At the r2SCAN ΔSCF on r2SCAN+rVV10 geometries level, a C atom (in CF2; bonded to 2 F, and to 2 Si of the surface) of reacted CF2 (inserted into a surface Si-Si bond) on Si(100)-(2×1), with one Cl on each dimer atom (coverage 0.85 per nm²) (remark: not checked against measurements; other products may be lower) shows an EB(C 1s) − EB(C 1s of C bonded to 2 F in gas-phase CF2) of -5.30 eV, an initial-state contribution to the C 1s core-level shift relative to C bonded to 2 F in gas-phase CF2 of -0.88 eV and a final-state component ΔE_final of the C 1s shift from C bonded to 2 F in CF2 gas of -4.42 eV. At the r2SCAN ΔSCF on r2SCAN+rVV10 geometries level, a C atom (bonded to 2 H, C and Al; one of 2 alike) of intact adsorbed AlEt3 on clean NiSi(010) (Pnma setting, b the shortest axis) (surface coverage 0.89 nm⁻²) (remark: not checked against measurements; the thin slab distorts; the surface is metastable, as it has a lower form; at best metastable, as a reacted form is lower) shows a core-level C 1s binding-energy shift (relative to C bonded to 2 H, C and Al in gaseous AlEt3, after adding the adsorbate-free surface's work function) of -1.61 eV, an initial-state part of the C 1s shift (relative to C bonded to 2 H, C and Al in gaseous AlEt3, after adding the adsorbate-free surface's work function) of 0.23 eV and a final-state (screening) part of the C 1s shift (relative to C bonded to 2 H, C and Al in gaseous AlEt3, after adding the adsorbate-free surface's work function) of -1.84 eV. According to PBEsol ΔSCF on r2SCAN+rVV10 geometries, a C atom (in C5H8O2; bonded to 3 H and C; one of 2 alike) of reacted acetylacetone (enol) (turned into C6H11O2 (with CH3 from the slab, on Si)) on α-cristobalite SiO2(101) with 4.9 Si-CH3 per nm² (coverage 0.61 per nm²) (remark: not checked against measurements; other products may be lower) has a C 1s XPS chemical shift vs. C bonded to 3 H and one C (1.49 Å bond to its heavy neighbor) in gaseous acetylacetone of -1.75 eV. At the r2SCAN ΔSCF on r2SCAN+rVV10 geometries level, a C atom (in C3H7O; bonded to H, O and 2 C) of reacted acetone (turned into C3H7O (with H from the slab, on Ru)) on Ru(0001) with 1 ML of H in fcc sites (surface coverage 0.99 nm⁻²) (remark: not checked against measurements; other products may be lower) shows a core-level C 1s binding-energy shift (relative to C bonded to O and 2 C in gaseous acetone, after adding the adsorbate-free surface's work function) of -2.58 eV, an initial-state part of the C 1s shift (relative to C bonded to O and 2 C in gaseous acetone, after adding the adsorbate-free surface's work function) of 0.15 eV and a final-state (screening) part of the C 1s shift (relative to C bonded to O and 2 C in gaseous acetone, after adding the adsorbate-free surface's work function) of -2.73 eV.